{"compound": "ZrTaV₂Se₆", "space_group": "R3̄, rhombohedral", "method": "r2SCAN+rVV10", "magnetization M [μB per atom]": 0.0}
{"compound": "BaMg2Te3", "space_group": "P-4m2", "method": "r2SCAN meta-GGA", "magnetization M [μB per atom]": 0.0}
{"compound": "Ba₅Nb₅O₁₄", "space_group": "P2/m, monoclinic", "method": "r2SCAN meta-GGA", "remark": "the magnetic order is undecided", "magnetization M [μB per atom]": 0.0}
{"compound": "Ca5MgFe4(CO2)2(CO3)12", "space_group": "P-1", "method": "r2SCAN+U", "magnetization M [μB per atom]": 0.0}
{"compound": "Mg₂BeO₃", "space_group": "Cmc2₁, orthorhombic", "method": "r2SCAN meta-GGA", "magnetization M [μB per atom]": 0.0}
{"compound": "CaCu₃HfTc₃O₁₂", "space_group": "R3̄, rhombohedral", "method": "HSE06 hybrid DFT", "magnetization M [μB per atom]": 0.3}
{"compound": "BaNi2SiO6", "space_group": "P-6c2", "method": "r2SCAN+U", "magnetization M [μB per atom]": 0.0}
{"compound": "V3Te2", "space_group": "I4/mmm", "method": "r2SCAN+rVV10", "magnetization M [μB per atom]": 0.2}
{"compound": "YV₂O₅", "space_group": "P2₁/c, monoclinic", "method": "r2SCAN+U", "magnetization M [μB per atom]": 0.0}
{"compound": "SrCo₂GeO₆", "space_group": "Cmcm, orthorhombic", "method": "r2SCAN+U", "magnetization M [μB per atom]": 0.0}
{"compound": "FePdSnGeS₄", "space_group": "P1, triclinic", "method": "r2SCAN+rVV10", "magnetization M [μB per atom]": 0.0}
{"compound": "Th₃As₄", "space_group": "I4̄3d, cubic", "method": "r2SCAN+rVV10", "magnetization M [μB per atom]": 0.0}
{"compound": "SrGa₂GeN₄", "space_group": "P3₁, trigonal", "method": "r2SCAN meta-GGA", "magnetization M [μB per atom]": 0.0}
{"compound": "LaCu₅Si", "space_group": "P3, trigonal", "method": "r2SCAN meta-GGA", "magnetization M [μB per atom]": 0.0}
{"compound": "TiCrPt₄", "space_group": "Pmmm, orthorhombic", "method": "DFT (PBEsol)", "magnetization M [μB per atom]": 0.0}
{"compound": "Ba₂SnGeO₆", "space_group": "P2₁2₁2₁, orthorhombic", "method": "r2SCAN meta-GGA", "magnetization M [μB per atom]": 0.0}
{"compound": "LaFe4Si2", "space_group": "I4/mmm", "method": "r2SCAN meta-GGA", "remark": "the magnetic order is undecided", "magnetization M [μB per atom]": 0.0}
{"compound": "calcium monophosphide", "space_group": "P6₃/mmc, hexagonal", "method": "r2SCAN meta-GGA", "magnetization M [μB per atom]": 0.0}
{"compound": "Cu₂FeF₆", "space_group": "P2₁/c, monoclinic", "method": "HSE06 hybrid DFT", "magnetization M [μB per atom]": 0.0}
{"compound": "B₁₃O₆S₉", "space_group": "P321, trigonal", "method": "r2SCAN+rVV10", "magnetization M [μB per atom]": 0.0}
{"compound": "In2Ta2O5", "space_group": "Imm2", "method": "r2SCAN meta-GGA", "magnetization M [μB per atom]": 0.0}
{"compound": "PtTi₂Te₄", "space_group": "C2/m, monoclinic", "method": "r2SCAN+rVV10", "remark": "the magnetic order is undecided", "magnetization M [μB per atom]": 0.0}
{"compound": "MnThN₃", "space_group": "Pm3̄m, cubic", "method": "DFT (PBEsol)", "magnetization M [μB per atom]": 0.0}
{"compound": "Fe₃GaO₆", "space_group": "P2₁/c, monoclinic", "method": "r2SCAN+U", "magnetization M [μB per atom]": 0.0}
{"compound": "CoZn₂Si", "space_group": "P2₁, monoclinic", "method": "r2SCAN meta-GGA", "magnetization M [μB per atom]": 0.0}
{"compound": "ScWCu₂C", "space_group": "I4/mmm, tetragonal", "method": "r2SCAN meta-GGA", "magnetization M [μB per atom]": 0.0}
{"compound": "Ba₃CS", "space_group": "P1̄, triclinic", "method": "r2SCAN meta-GGA", "remark": "the magnetic order is undecided", "magnetization M [μB per atom]": 0.0}
{"compound": "Sc₄FeSe", "space_group": "Pnma, orthorhombic", "method": "r2SCAN meta-GGA", "magnetization M [μB per atom]": 0.0}
{"compound": "Ag₄WO₅", "space_group": "I4, tetragonal", "method": "HSE06 hybrid DFT", "magnetization M [μB per atom]": 0.0}
{"compound": "La₂In₃N₅", "space_group": "P6₃/mmc, hexagonal", "method": "r2SCAN meta-GGA", "magnetization M [μB per atom]": 0.0}
{"compound": "TiMo₆S₈", "space_group": "R3̄, rhombohedral", "method": "DFT (PBEsol)", "remark": "the magnetic order is undecided", "magnetization M [μB per atom]": 0.0}
{"compound": "CsMn₄NCl₆", "space_group": "F4̄3m, cubic", "method": "r2SCAN+U+rVV10", "magnetization M [μB per atom]": 0.0}